Relaxed structures from a DFT study of the reaction AlH(CH3)2* → AlH(CH3)* + CH3* on Al-terminated γ-TiAl(110) precovered with 7.3 Br per nm²

They can include metastable forms and reference structures, such as a clean host or a free molecule. Learned potentials proposed many of the starting structures, and made any amorphous part.

A slab (Al48Br10Ti36), relaxed in rev-vdW-DF2 with the first 48 atoms held:
94
Lattice="12.1905 0 0 -4.0635 11.2331 0 0 0 27.5" pbc="T T F"
Al 0 1.404 6
Al 4.064 1.404 6
Al 8.127 1.404 6
Al 0 4.212 6
Al 4.064 4.212 6
Al 8.127 4.212 6
Al 0 7.021 6
Al 4.064 7.021 6
Al 8.127 7.021 6
Al 0 9.829 6
Al 4.064 9.829 6
Al 8.127 9.829 6
Ti 2.032 0 7.404
Ti 6.095 0 7.404
Ti 10.159 0 7.404
Ti 2.032 2.808 7.404
Ti 6.095 2.808 7.404
Ti 10.159 2.808 7.404
Ti -2.032 5.617 7.404
Ti 2.032 5.617 7.404
Ti 6.095 5.617 7.404
Ti -2.032 8.425 7.404
Ti 2.032 8.425 7.404
Ti 6.095 8.425 7.404
Al 0 1.404 8.808
Al 4.064 1.404 8.808
Al 8.127 1.404 8.808
Al 0 4.212 8.808
Al 4.064 4.212 8.808
Al 8.127 4.212 8.808
Al 0 7.021 8.808
Al 4.064 7.021 8.808
Al 8.127 7.021 8.808
Al 0 9.829 8.808
Al 4.064 9.829 8.808
Al 8.127 9.829 8.808
Ti 2.032 0 10.212
Ti 6.095 0 10.212
Ti 10.159 0 10.212
Ti 2.032 2.808 10.212
Ti 6.095 2.808 10.212
Ti 10.159 2.808 10.212
Ti -2.032 5.617 10.212
Ti 2.032 5.617 10.212
Ti 6.095 5.617 10.212
Ti -2.032 8.425 10.212
Ti 2.032 8.425 10.212
Ti 6.095 8.425 10.212
Al 8.134 1.41 11.581
Al 8.12 4.232 11.587
Al 4.083 7.003 11.575
Al 8.098 7.027 11.567
Al 4.077 9.829 11.575
Al 8.117 9.892 11.642
Al 0.011 1.439 11.728
Al 4.06 1.364 11.695
Al 0.006 4.224 11.732
Al 4.059 4.172 11.658
Al -0.015 7.012 11.665
Al 0.016 9.793 11.721
Ti 6.089 5.631 12.949
Ti 6.075 8.456 12.922
Ti 10.124 0.047 12.999
Ti 6.165 2.769 12.978
Ti 2.131 5.634 13.011
Ti 10.026 5.672 13.03
Ti -2.213 8.421 12.992
Ti 2.205 8.386 13.024
Ti 2.12 11.194 13.031
Ti 2.062 2.788 13.124
Ti 10.035 2.88 13.064
Ti -1.989 11.181 13.071
Al 4.242 7.038 14.314
Al 7.958 7.06 14.293
Al 0.114 7.239 14.318
Al 8.136 1.423 14.448
Al 7.922 4.27 14.432
Al 4.135 9.824 14.443
Al 4.551 4.188 14.512
Al 11.375 1.395 14.87
Al 7.175 9.804 14.939
Al 5.152 1.397 15.015
Al 1.196 9.764 15.126
Br -1.621 9.441 15.215
Br 1.751 1.299 15.272
Br 2.182 4.46 15.332
Al 10.399 3.964 15.534
Br -0.695 6.053 16.41
Br 8.267 0.108 16.605
Br 8.288 4.341 16.928
Br 4.769 2.125 17.201
Br 11.309 2.361 17.224
Br 7.53 9.352 17.19
Br 1.238 9.239 17.392
